DFT results

r2SCAN run on Ge (Fd-3m), twin lamella three spacings thick on (111), both faces together finished: normal displacement across the fault (positive for expansion) = 0.022 Å
r2SCAN run on W (Im-3m), coherent twin boundary on (112), under 2% compressive biaxial strain in the plane (remark: rough) finished: normal displacement across the fault (positive for expansion) = 0.10 Å
r2SCAN run on I2 intrinsic stacking fault on (0001) in a random hcp Ti₀.₈₃₃Al₀.₁₆₇ alloy, no solute enrichment or depletion (remark: this method probably overstates the magnetism; rough) finished: excess volume of the fault per unit area = 0.07 Å
r2SCAN run on cadmium telluride (F4̄3m), (111) CTB, rotational twin, n-type, carrier concentration 10×10^20 cm^-3 finished: normal displacement across the fault (positive for expansion) = 0.007 Å
r2SCAN run on gallium(III) arsenide (F4̄3m), APB on (110), offset in-plane from the ideal structure, fixed normal stress giving 3% elongation along the normal, incl. work against it finished: normal displacement across the fault (positive for expansion) = 0.046 Å
r2SCAN run on gallium(III) phosphide (F4̄3m), intrinsic stacking fault (ISF) on (111), free-hole density of 2×10²⁰ /cm³ finished: normal displacement across the fault (positive for expansion) = 0.046 Å
r2SCAN run on the midpoint of the slip by 1/6[11-2] on (111) in a random fcc Ag0.75Cu0.25 alloy, without segregation (remark: rough) finished: excess volume of the fault per unit area = 0.07 Å
r2SCAN run on palladium (Fm3̄m), (111) CTB, ε_zz = −3% (z ∥ plane normal), enthalpy at the corresponding fixed σ_zz (remark: rough) finished: normal displacement across the fault (positive for expansion) = 0.02 Å
r2SCAN run on RuAl (Pm-3m), antiphase boundary on (110), with a shift of 1/2[1-11], after sliding sideways from the ideal structure, under 3% compressive strain along the plane's normal, counting the work against that constant stress (remark: rough) finished: normal displacement across the fault (positive for expansion) = 0.15 Å
r2SCAN run on the midpoint of the slip by 1/6[11-2] on (111) in a random fcc Al0.917Ag0.083 alloy, without segregation (remark: rough) finished: excess volume of the fault per unit area = 0.11 Å
r2SCAN run on lead(II) sulfide (Fm3̄m), (111) coherent twin boundary with an anion twin plane finished: normal displacement across the fault (positive for expansion) = 0.167 Å
r2SCAN run on magnesium metal (P6₃/mmc), intrinsic I_2 fault on the (0001) plane (remark: rough) finished: normal displacement across the fault (positive for expansion) = 0.03 Å
r2SCAN run on half-way point of a 1/3[11̄00] shear on the (0001) plane of a random hcp Ti₀.₉₁₇Al₀.₀₈₃ alloy, no solute enrichment or depletion (remark: rough) finished: excess volume of the fault per unit area = 0.07 Å
r2SCAN run on zinc sulphide (F4̄3m), intrinsic stacking fault (ISF) on (111), ε_xx = ε_yy = −2%, with x and y in the plane finished: normal displacement across the fault (positive for expansion) = 0.015 Å, fault-induced potential step ΔV (electron potential energy), crossing towards the cation face = 0.003 eV
r2SCAN run on beryllia (P6₃mc), prism-plane stacking fault with (112̄0) fault plane, 1/2[11̄01] translation across the fault plane finished: normal displacement across the fault (positive for expansion) = 0.148 Å
r2SCAN run on aluminum arsenide (F4̄3m), intrinsic stacking fault (ISF) on (111), ε_xx = ε_yy = −2%, with x and y in the plane finished: normal displacement across the fault (positive for expansion) = 0.016 Å, fault-induced potential step ΔV (electron potential energy), crossing towards the cation face = 0.034 eV